DFT results

When Cu3SbTe4 (I-42m) is calculated with Boltzmann equation in r²SCAN, the off-diagonal fraction κ_OD/κ_L at 300 K (BTE, r2SCAN) is 1.58 % and the r2SCAN BTE mode-averaged phonon linewidth normalized by frequency at 300 K is 1.51 %.